When a nanosheet of monoclinic Zr2Se3S [No. 8] (layer count 2) is calculated with HSE (remark: doubtful), the EA is 5.13 eV.
We ran GGA-PBEsol on a neutral Zr vacancy (5-fold site) in Zr2TaNb5N5 [Pmm2] (26-atom cell, from the pure elements) and found that its E_f is 3.66 eV.
When a β-trigermanium tetranitride(0001) slab [No. 176] (4.6 Å thick film) is calculated with GGA-PBEsol, the specific surface energy is 2.24 J/m².
When neutral Ni on the Rh site (Ni_Rh) in tetragonal intermetallic Rh2Ni3Al10 [No. 123] (calculated in a cell of 30 atoms) is calculated with PW91, the density of states within about 0.4 eV of the Fermi energy is 0.440 states/eV per atom.
When a sheet of WMoSe2STe is calculated with GGA-PBE (remark: doubtful), the valence band maximum below the vacuum level is 5.60 eV.
We ran GGA-PBEsol on the (001) surface of orthorhombic PtSi [Pnma] (14.8 Å film) and found that its work function Φ is 4.79 eV. When PtSi (Pnma) is measured, the work function is 5.4 eV (300 K).
When a hexagonal Pb2CGe(10-10) slab [No. 186] (3.6 Å thick film) is calculated with GGA-PBEsol, the density of states within about 0.2 eV of the Fermi energy is 0.172 states/eV per atom.
We ran vdW-DF-C09 on a neutral Mo monovacancy (V_Mo) in hexagonal tantalum molybdenum sulfide (TaMoS4) [No. 187] (calculated in a cell of 24 atoms) and found that its density of states within about 0.4 eV of the Fermi energy is 0.687 states/eV per atom.